* ScY2AlO6 (Cm): DFT-PBE (remark: doubtful) hole effective mass (harmonic mean over directions) 1.429 m_e
* Ge5Si11 (Pm), -1% biaxial strain in the (001) plane: DFT-PBEsol (remark: doubtful: the gap is so narrow that the bands may be inverted) hole effective mass (harmonic mean over directions) 0.173 m_e